{"compound": "In2AsSe", "space_group": "P4/mmm", "method": "r2SCAN", "net magnetic moment [μB/atom]": 0.00}
{"compound": "BiRe2O6", "space_group": "C2/c", "system": "(100) surface", "method": "r2SCAN", "work function [eV]": 2.99}